DFT results

hydroxylated bixbyite In2O3(111), with 3.4 bridging OH per nm², surface In atom (bonded to 5 O; 1.3 Å below the adsorbate-free surface's top heavy atom) beside reacted SiMe3Cl (split into C3H9Si (on O) and Cl (on In)), coverage 0.56 per nm² | r²SCAN on r²SCAN+rVV10 geometries (remark: other products may be lower) | In Bader charge (ground state) 1.93 e | Bader charge of In with the core hole (hole charge included) 2.35 e